{"formula": "clean monoclinic HfO2(-111) slab", "case": "N atom (in C8H24N4Ta; bonded to 2 C and Ta, and to Hf of the surface; one of 2 alike) of the adsorbed product of the step Ta(NMe2)5 → Ta(NMe2)4* + NMe2*, coverage 0.76 × 10¹⁴ cm⁻²", "xc": "r²SCAN+rVV10", "remark": "the product may have lower forms", "bonded N–C distance [Å]": 1.47, "bonded N–Ta distance [Å]": 2.16, "N–Hf(surf) bond length [Å]": 2.33, "z − z(top heavy atom of the adsorbate-free surface) [Å]": 1.4}
{"formula": "am-Al2O3 with a surface OH concentration of 7.2 per nm²", "case": "N atom (in C11H24N3Zr; bonded to 2 C and Zr; accepting an H bond from O; one of 2 alike) of reacted ZrCp(NMe2)3 (turned into C11H24N3Zr (with H from the slab, on O)), coverage 0.45 × 10¹⁴ cm⁻²", "xc": "r²SCAN+rVV10", "remark": "one small patch, and a learned potential made the glass; the surface is metastable, as it has a lower form; other products may be lower", "bonded N–C distance [Å]": 1.46, "bonded N–Zr distance [Å]": 2.14, "H···acceptor distance of the hydrogen bond accepted from O [Å]": 2.04, "z − z(top heavy atom of the adsorbate-free surface) [Å]": 1.0}